Simulation summary

## ZrSSe [P63mc, No. 186], Sb_S, 1/8 substitution
r2SCAN+D3(BJ) results
lattice constant a: 3.692 Å
cell parameter along the c axis: 12.38 Å
average of the 3 shortest interatomic distances from the doping site: 2.856 Å
ΔV_atom/V_atom: 1.222 %

## HfZr2Ti2N5 [I4/mmm, No. 139], Cl_N (next to 1 Ti and 5 Zr), 20% Cl substitution
TPSS results
remark: doubtful: the average over energy may be far from the value at the Fermi level itself, and can even change the other way
density of states within about 0.4 eV of the Fermi energy: 0.390 states/eV per atom

## MoSn2S6 [C2/m, No. 12]
rev-vdW-DF2 results
mean interlayer distance: 5.636 Å

## sodalite-type C4A3
HSE06@PBE results
calculated max. energy gap near EF: 5.451 eV
calculated HOMO-LUMO gap: 5.451 eV